Simulation summary

Task: estimate the r²SCAN+rVV10 result for NaLu₂PS₂ (R-3m).
Answer: density 6.03 g/cm³, energy above competing phases 44 meV/atom and cohesive energy 5.31 eV/atom

Q: What does r²SCAN+rVV10 give for NaPd₂AlO₆ (P-31m)?
A: The density is 4.63 g/cm³, the energy above competing phases is 18 meV/atom and the cohesive energy is 4.53 eV/atom.

Q: What does PBE give for KMnBr₂Cl₂ (R-3)?
A: The density is 2.70 g/cm³, the energy above competing phases is 27 meV/atom and the cohesive energy is 2.92 eV/atom.

Q: What does r2SCAN give for ScMgGe (P4/nmm)?
A: The density is 3.98 g/cm³, the energy above competing phases is 93 meV/atom, the cohesive energy is 3.76 eV/atom and the states at Fermi level is 0.50 per eV per atom.

Q: What does PBE give for La2GaAlO6 (R-3)?
A: The density is 6.70 g/cm³, the energy above competing phases is 23 meV/atom and the cohesive energy is 6.28 eV/atom.

Task: estimate the r²SCAN+U result for ferric oxychloride (FeOCl) (Imm2).
Answer: density 3.06 g/cm³ and energy above competing phases 131 meV/atom
In experiments on FeOCl (Pmmn), the density is 3.606 g/cm³ (single crystal, X-ray density).

Q: What does rev-vdW-DF2 give for Cs₂Ta₃I₅Br₄ (C2/m)?
A: The density is 5.78 g/cm³ and the energy above competing phases is 11 meV/atom.

Task: estimate the PBE result for ThUCd₆ (P-6m2).
Answer: density 9.51 g/cm³, energy above competing phases 149 meV/atom, cohesive energy 2.08 eV/atom and states at Fermi level 0.96 per eV per atom

Task: estimate the PBE result for Hf₂Pd (I4/mcm).
Answer: density 12.91 g/cm³, energy above competing phases 70 meV/atom, cohesive energy 5.95 eV/atom and states at Fermi level 0.95 per eV per atom

Q: What does r2SCAN give for KLiF₂ (Pna2₁)?
A: The density is 2.49 g/cm³, the energy above competing phases is 54 meV/atom and the cohesive energy is 4.04 eV/atom.

Task: estimate the PBE result for hafnium(IV) nitride (Hf₃N₄) (Cmmm).
Answer: density 10.65 g/cm³, energy above competing phases 177 meV/atom, cohesive energy 7.17 eV/atom and states at Fermi level 0.21 per eV per atom
In experiments on Hf3N4 (cubic (c-Hf3N4), I-43d), the density is 13.06 g/cm³.

Q: What does PBE give for MoNCl3 (I4/m)?
A: The density is 2.14 g/cm³, the energy above competing phases is 36 meV/atom and the cohesive energy is 3.91 eV/atom.
Experiment gives MoNCl3 (P-1) a density of 2.93 g/cm³ (X-ray density).

Q: What does r²SCAN+rVV10 give for vacancy-ordered double perovskite rubidium hexabromotitanate(IV)?
A: The density is 4.13 g/cm³, the energy above competing phases is -68 meV/atom and the cohesive energy is 3.43 eV/atom.

Q: What does PBE give for AgBiMn2O6 (Imma)?
A: The density is 7.19 g/cm³, the energy above competing phases is 121 meV/atom, the cohesive energy is 4.37 eV/atom and the states at Fermi level is 0.39 per eV per atom.

Task: estimate the PBE result for barium pernitride (BaN₂) (Pa-3).
Answer: density 4.43 g/cm³, energy above competing phases 215 meV/atom and cohesive energy 4.46 eV/atom

Task: estimate the r²SCAN+rVV10 result for SnAsPS (Pmn2₁).
Answer: density 4.63 g/cm³, energy above competing phases 48 meV/atom and cohesive energy 3.50 eV/atom

Task: estimate the PBEsol result for osmium dioxide (OsO₂) (P2₁/c).
Answer: density 11.82 g/cm³ and states at Fermi level 0.62 per eV per atom
In the lab, OsO2 (P42/mnm) shows a density of 11.37 g/cm³ (294.55 K, brown form).

Q: What does r2SCAN give for CeNi₂Zn (R-3m)?
A: The density is 8.74 g/cm³, the cohesive energy is 4.02 eV/atom and the states at Fermi level is 0.88 per eV per atom.

Q: What does r2SCAN give for CaVHO₂ (I4/mcm)?
A: The density is 3.91 g/cm³, the energy above competing phases is -18 meV/atom and the cohesive energy is 5.22 eV/atom.

Task: estimate the r²SCAN+U result for CrVO₃ (R32).
Answer: density 5.04 g/cm³ and energy above competing phases 12 meV/atom

Q: What does r²SCAN+U+rVV10 give for Ca₂MnO₂(OH)₃ (P-1)?
A: The density is 2.97 g/cm³ and the energy above competing phases is 38 meV/atom.

Q: What does r²SCAN+rVV10 give for K₃CrS₄ (Fmm2)?
A: The density is 2.30 g/cm³, the energy above competing phases is 87 meV/atom, the cohesive energy is 3.47 eV/atom and the states at Fermi level is 0.57 per eV per atom.

Task: estimate the r2SCAN result for Hf3ZrC4 (Pm-3m).
Answer: density 11.08 g/cm³, energy above competing phases 4 meV/atom, cohesive energy 7.97 eV/atom and states at Fermi level 0.12 per eV per atom

Task: estimate the r²SCAN+rVV10 result for RbIn₃S₅ (P2/m).
Answer: density 4.44 g/cm³, energy above competing phases -6 meV/atom and cohesive energy 3.66 eV/atom

Task: estimate the optB86b-vdW result for BiInBr4 (I41/a).
Answer: density 4.94 g/cm³ and energy above competing phases 84 meV/atom

Q: What does r2SCAN give for Ba₂ReO₃N (Immm)?
A: The density is 8.13 g/cm³ and the cohesive energy is 5.65 eV/atom.

Q: What does r²SCAN+D4 give for NH₄HPBr₃ (P-1)?
A: The density is 2.77 g/cm³ and the energy above competing phases is 32 meV/atom.

Task: estimate the r²SCAN+U result for KCo2F6 (F-43m).
Answer: density 3.67 g/cm³

Q: What does HSE06 give for hexagonal manganese(II) telluride?
A: The density is 6.05 g/cm³.
When it is measured, the density is 6 g/cm³ (hexagonal, 298 K).

Q: What does r2SCAN give for RhGa (P63/mmc)?
A: The density is 9.37 g/cm³, the cohesive energy is 4.63 eV/atom and the states at Fermi level is 0.37 per eV per atom.

Q: What does r2SCAN give for Ti₄Re₃Cu (P4/mmm)?
A: The density is 11.35 g/cm³, the cohesive energy is 6.03 eV/atom and the states at Fermi level is 0.766 per eV per atom.

Q: What does r²SCAN+rVV10 give for KCrS2 (R-3m)?
A: The density is 3.20 g/cm³, the energy above competing phases is -67 meV/atom and the cohesive energy is 3.99 eV/atom.